According to r²SCAN+rVV10, CrPS3Te in C2/m has an elastic stiffness C11 of 100 GPa, an elastic stiffness C12 of 29.1 GPa, an elastic stiffness C13 of 9.7 GPa, an elastic stiffness C22 of 64.0 GPa, an elastic stiffness C23 of 13.0 GPa and an elastic stiffness C33 of 24.4 GPa. According to DFT-r2SCAN, BaO6SrWZn in F-43m has a bulk modulus of 148 GPa. At the r²SCAN+rVV10 level, AgBr4Cl in P-1 shows a formation enthalpy of -0.2 eV/atom. According to DFT-r2SCAN, PSc4Se3 in Cmmm has a hyperbolic window width of 0.00 eV and an average interband dielectric loss factor ε″ over the 800–2500 nm band of 14.